DFT results

Crystal  Symmetry  System  Functional  Remark  Result
SnSiGe2  No. 160  biaxially strained by -1.5% in the (0001) plane  GFN1-xTB (tight binding)  -  ΔE vs. the undeformed cell 4.507 meV per atom; average in-plane stress (tensile positive) -1.870 GPa
Al3AsSb2  No. 119  +3% [001] uniaxial strain, lateral dimensions fixed  DFT (r2SCAN)  -  ΔE vs. the undeformed cell 7.026 meV per atom; stress along the uniaxial loading direction (positive for tension) 2.734 GPa
LiCaRuGa3  No. 160  (0001) biaxial strain, ε∥ = +1.5%, ε⊥ = 0  DFT-PBEsol  doubtful: two programs disagree under PBEsol  ΔE vs. the undeformed cell 4.266 meV per atom
NaYO2  No. 194  +2% uniaxial strain parallel to [11-20]  BLYP  -  ΔE vs. the undeformed cell 3.089 meV per atom; stress along the uniaxial loading direction (positive for tension) 3.579 GPa
RuIn3  No. 136  biaxially strained by +2.4% in the (110) plane  DFT (r2SCAN)  -  ΔE vs. the undeformed cell 13.64 meV per atom; average in-plane stress (tensile positive) 3.903 GPa
AuAlS2  No. 15  biaxially strained by +1.5% in the (001) plane  DFT (r2SCAN)  -  ΔE vs. the undeformed cell 3.477 meV per atom; average in-plane stress (tensile positive) 1.966 GPa
InGa3PAs3  R3m  +2% uniaxial strain along [1-100]  DFT (r2SCAN)  -  ΔE vs. the undeformed cell 3.168 meV per atom; stress along the uniaxial loading direction (positive for tension) 2.158 GPa
SrSnO3  No. 63  +1.6% uniaxial strain parallel to [100]  DFT (r2SCAN)  -  ΔE vs. the undeformed cell 3.198 meV per atom; stress along the uniaxial loading direction (positive for tension) 4.795 GPa
cristobalite-type GeO2  No. 92  biaxially strained by -0.5% in the (100) plane  DFT-PBEsol  -  ΔE vs. the undeformed cell 0.114 meV per atom; average in-plane stress (tensile positive) -0.246 GPa
CuBS2  No. 122  +1.5% uniaxial strain parallel to [001]  PET-MAD-S 1.6+D3(BJ) (machine-learned potential)  -  ΔE vs. the undeformed cell 1.141 meV per atom; stress along the uniaxial loading direction (positive for tension) 1.779 GPa
Cu2ZnHfS4  No. 121  biaxially strained by -0.8% in the (001) plane  PBEsol+U  -  ΔE vs. the undeformed cell 0.637 meV per atom; average in-plane stress (tensile positive) -0.649 GPa
TaNi2Al  No. 225  biaxially strained by -0.5% in the (001) plane  PET-MAD-S 1.6 (machine-learned potential)  -  ΔE vs. the undeformed cell 0.336 meV per atom; average in-plane stress (tensile positive) -0.794 GPa